Computed values

harmonic transition-state theory on RPBE//rev-vdW-DF2 predicts that the reaction cyclo[CCHCHCHCHCHCHCH]* → CHCHCHCHCHCCHCH* on Al/Cu-terminated η2-CuAl(001) (axes b < c < a) has a log10 of the forward rate constant in s⁻¹ (200 °C) of -0.5, a log10 of the forward rate constant in s⁻¹ (300 °C) of 1.8, a log10 of the forward rate constant in s⁻¹ (400 °C) of 3.4 and a log10 of the backward rate constant in s⁻¹ (300 °C) of 3.6. DFT-r2SCAN gives Mo at an interstitial site (Mo$_{i}$) in corundum (aluminum oxide) (net magnetization 2 μB (q = +4), 3 μB (q = +3)) (remark: the same atoms are lower as another defect; an unsure charge correction; such values missed their lab check) a relaxation energy (charge +4, from the geometry of charge +3) of 1.05 eV, a Huang Rhys factor (charge +4, from the geometry of charge +3) of 12, an effective phonon energy (charge +4, along the +4/+3 configuration coordinate) of 80 meV, a relaxation energy (charge +3, from the geometry of charge +4) of 1.10 eV, a Huang Rhys factor (charge +3, from the geometry of charge +4) of 12 and an effective phonon energy (charge +3, along the +4/+3 configuration coordinate) of 81 meV. DFT-HSE06 gives a substitutional Au atom next to a substitutional Ga atom (Au$_{Si}$–Ga$_{Si}$) in c-silicon (lowest-energy configuration for each charge state) a relaxation volume (charge -1, Fermi level at the valence band top) of 6.9 Å³, a relaxation volume (charge -1, Fermi level at the conduction band bottom) of 9.7 Å³, a slope of the formation energy with tensile biaxial strain in the (001) plane (charge -1, Fermi level at the valence band top, minimum over orientations) of -99 meV/%, a slope of the formation energy with tensile biaxial strain in the (001) plane (charge -1, Fermi level at the valence band top, maximum over orientations) of -30 meV/%, a slope of the formation energy with tensile strain under uniaxial stress along [110] (charge -1, Fermi level at the valence band top, minimum over orientations) of -123 meV/% and a slope of the formation energy with tensile strain under uniaxial stress along [110] (charge -1, Fermi level at the valence band top, maximum over orientations) of 30 meV/%. DD-r2SCAN + one-dimensional multiphonon theory with HSE06 coupling gives an Al-on-Si substitution next to a Si-on-N antisite (Al$_{Si}$–Si$_{N}$) in β-silicon nitride (P6$_{3}$/m) (at the N site with 3 Si neighbors (average distance 1.74 Å), spin moment 1 μB in the -1 charge state and 0 μB in the -2 charge state) (remark: one charge is never the lowest (negative U); the pair isn't bound at some charges; depends on where the coupling is taken; such values missed their lab check badly, and real capture can be far faster) a direct multiphonon capture cross-section at 300 K (electron capture at charge -1) of 1.5e-23 cm². ωB97X-D3(BJ) gives the gas-phase ligand exchange MoO2F2 + Al(N(CH3)2)3 → MoO2(N(CH3)2)F + Al(N(CH3)2)2F a Mo-F distance (reacting bond in the first reactant) of 1.84 Å, a Mo-F Mayer bond order (reacting bond in the first reactant) of 0.82, a Hirshfeld charge on the Mo in the first reactant of 1.10 e, a Al-N distance (reacting bond in the second reactant) of 1.78 Å, a Al-N Mayer bond order (reacting bond in the second reactant) of 1.11 and a Hirshfeld charge on the Al in the second reactant of 0.58 e. r2SCAN+rVV10 predicts that rocksalt-structured GaN with 25% of its cation sites taken by Ca and 25% by Sn (zero external stress, random alloy modelled by one Ga$_{24}$Ca$_{12}$Sn$_{12}$N$_{48}$ SQS) has an effective coordination number of N of 4.4 and a mean bond length of N of 2.139 Å. r2SCAN ΔSCF gives a Ga atom (with a share of the trapped electrons; neighbours O at 1.86, 1.88 and 1.96 Å; nearest metal In at 2.78 Å; 1.81 Å from the defect) at an O vacancy (charge 0; the missing O was bonded to 2 In and 1 Ga; nearest metals In at 1.7 Å, Ga at 1.8 Å, In at 2.6 Å, Zn at 3.7 Å and Ga at 3.8 Å) in non-crystalline In–Ga–Zn oxide with [In]:[Ga]:[Zn] = 10:1:1 (remark: not checked against measurements; a learned potential made the glass) a core-level Ga 2p binding-energy shift (relative to its element's mean in the defect-free film) of 0.14 eV. rev-vdW-DF2 predicts that the reaction IrCp(CO)2* → Ir(cyclo[CCHCHCHCH])(CO)2* + H* on Ir(111) precovered with 5.6 CO per nm² (1.61 nm² cell) (remark: this method missed its lab check on clean surfaces' barriers; an adsorbate's ring lies on the surface, and has nearly left its metal) has an activation barrier from the adsorbed reactant of 0.64 eV. PBEsol ΔSCF on r2SCAN+rVV10 geometries gives a C atom (bonded to 3 H and C; one of 2 alike) of intact adsorbed acetone on bare monoclinic ZrO2(-111) (coverage 0.75 per nm²) (remark: not checked against measurements; a bond of the surface opens) a core-level C 1s binding-energy shift (relative to C bonded to 3 H and C in gaseous acetone) of -1.66 eV. DFT-r2SCAN predicts that Ir at the bcc Mo Σ17 (530)[001] symmetric tilt grain boundary (0.87 nm² per solute atom) (remark: this method missed its lab check) has a segregation energy from a substitutional site in bulk Mo (negative if bound) (most stable site) of -1.35 eV. DFT-HSE06 gives a Mg-on-Hf substitution next to Li at an interstitial site (Mg$_{Hf}$–Li$_{i}$) in baddeleyite-type hafnia (charge 0, spin 1/2, about C1 symmetry, nucleus: O with 1 Li at 1.97 Å and 3 Hf at 2.08 to 2.25 Å, 2.63 Å from the atom with the most spin) (remark: this charge is never the stable one) an isotropic ¹⁷O hyperfine coupling a of -12.5 MHz, an axial ¹⁷O hyperfine coupling b (A∥ = a + 2b) of -9.80 MHz, a net spin on the atom (in its Voronoi cell) of 0.056 electrons, a net s spin on the atom (in its PAW sphere) of 0.002 electrons and a net p spin on the atom (in its PAW sphere) of 0.050 electrons. r2SCAN on HSE06 geometries predicts that a Sr-on-La substitution next to an Y-on-La substitution (Sr$_{La}$–Y$_{La}$) in A-type lanthana (charge 0, spin 1/2, about C1 symmetry, nucleus: La with 7 O at 2.32 to 2.85 Å, 2.85 Å from the atom with the most spin) (remark: a lower, rearranged state exists; the isotropic part lacks core polarization) has an isotropic ¹³⁹La hyperfine coupling a of 2.80 MHz and an axial ¹³⁹La hyperfine coupling b (A∥ = a + 2b) of 11.6 MHz. LAK on r2SCAN geometries predicts that an O atom (bonded to 1 Ga and 3 Zn at 1.87 to 2.20 Å) in a-Ga-Zn-O (cation ratio Ga:Zn = 1:5) (defect-free, melt-quenched sample 3) (remark: such values missed their lab check; a learned potential made the glass) has a quadrupole coupling C_Q of ¹⁷O of 2.72 MHz. DFT-HSE06 predicts that an Os-on-Al substitution (Os$_{Al}$) in wurtzite aluminum nitride (P6$_{3}$mc) (net magnetization 2 μB (q = +3), 1 μB (q = +2)) (remark: such barriers missed their lab check, and real ones can be far lower) has a classical capture barrier from the configuration-coordinate curves (hole capture at charge +2) of 0.01 eV and a Marcus capture barrier (hole capture at charge +2) of 0.01 eV. harmonic transition-state theory on r2SCAN+rVV10//rev-vdW-DF2 predicts that the reaction SiH2I2* → SiHI2* + H* on Si-terminated tetragonal MoSi2(112) precovered with 3.6 (Cp) per nm² (1.65 nm² cell) (remark: the same calculation in rev-vdW-DF2 missed its lab check on clean surfaces' barriers; the layer rearranges into a higher form than its reference, and a lower one may exist; the search may have missed a lower arrangement of the layer; the barrier may be too low, as DFT didn't follow the whole path) has a log10 of the forward rate constant in s⁻¹ (200 °C) of -2.3, a log10 of the forward rate constant in s⁻¹ (300 °C) of 0.2, a log10 of the forward rate constant in s⁻¹ (400 °C) of 2.0, a log10 of the backward rate constant in s⁻¹ (300 °C, per site at unit coverages) of 1.4 and a log10 of the reaction probability per collision from the gas (300 °C, if the layer doesn't block it) of -13.1. LAK on r2SCAN geometries gives an O atom (bonded to 2 Ga and 1 Zn at 1.80 to 2.03 Å) in a-Ga-Zn-O (cation ratio Ga:Zn = 5:1) (defect-free, melt-quenched sample 7) (remark: such values missed their lab check; a learned potential made the glass) a quadrupole coupling C_Q of ¹⁷O of 3.71 MHz.